Computed values

* first transition state in the aqueous cleavage of the Si-C bond of Si(OSiH3)(OH)2-CH3 (a cluster model of a low-k organosilicate) by OH⁻ with N(CH3)4⁺, 3 further explicit waters, etchant at 1 mol/L, its parts already together, associative path; at this point: Si-O forms: ωB97M-V/SMD//B3LYP-D4 Wiberg bond order between the central Si and the leaving C 0.79, intrinsic atomic orbital partial charge on the central silicon atom 1.77 e, intrinsic atomic orbital (IAO) charge of the departing carbon -0.92 e, WBI(Si–O, forming) 0.22
* monoclinic hafnium oxide, tin substitutional on hafnium adjacent to copper in an interstitial position (Sn_Hf–Cuᵢ), charge 0, spin 1/2, about C1 symmetry, nucleus: O with 1 Cu at 2.03 Å and 3 Hf at 2.12 to 2.18 Å, 2.58 Å from the atom with the most spin: PBEsol on HSE06 geometries (remark: this charge is never the stable one) ¹⁷O hyperfine coupling (Axx + Ayy + Azz)/3 -88.9 MHz, ¹⁷O anisotropic HFCC A_aniso (A∥ = A_iso + 2A_aniso) -11.9 MHz, ¹⁷O NQCC -2.53 MHz, site spin magnetisation (Voronoi-cell integration) 0.089 electrons